DFT results

We ran HSE06 on r²SCAN geometries on an O atom (bonded to 4 In; 3.41 Å from the defect) at interstitial H (charge -1; as a hydroxyl; nearest metals In at 2.6 Å, In at 2.8 Å, In at 2.8 Å, In at 2.8 Å and In at 2.8 Å) in a-InZnO (In:Zn = 5:1) (remark: such values missed their lab check; a learned potential made the glass; it may ionize in a larger cell; metals trap two of the electrons, and in HSE06 such forms are almost never as stable as charge +1; includes a lasting rearrangement of the glass) and found that its C_Q(¹⁷O) is 1.41 MHz.
We ran PBEsol ΔSCF on r²SCAN+rVV10 geometries on an N atom (in C2H6N; bonded to 2 C, and to C of the surface) of reacted SiMe3(NMe2) (split into C3H9Si (on O) and C3H9N (with CH3 from the slab, with no bond to the surface)) on low-cristobalite SiO$_2$(101) covered with OCH$_3$ at an areal density of 4.9 nm⁻² (adsorbed at a surface density of 0.61 × 10¹⁴ per cm²) (remark: not checked against measurements; other products may be lower) and found that its N 1s CLS (reference: N bonded to 2 C and 1 Si in gaseous TMSDMA) is 0.14 eV.
When an O atom (bonded to 2 In and 1 Zn at 1.98 to 2.13 Å) in amorphous phase of In-Ga-Zn-O with 4:1:1 cation stoichiometry (pristine structure from quench run 5) is calculated with r²SCAN with semicore states (remark: such values missed their lab check; a learned potential made the glass), the C_Q(¹⁷O) is 2.98 MHz.
We ran PBEsol on the band of the bend of OH bonded to two Hf (the 2nd highest in wavenumber of 7 such; one mode per cell) at the reacting site after the step O-HfCl3* + H2O → O-HfCl2(OH)* + HCl (earlier: HfCl4 binds at O-H and loses Cl as HCl) on amorphous HfO$_2$ surface model (OH coverage = 6.7 nm⁻²) (cell covering 1.2 square nanometres) (remark: not checked against measurements; one small patch, and a learned potential made the glass; the product may have lower forms) and found that its surface-normal component of the infrared intensity per cell is 0.1 km/mol.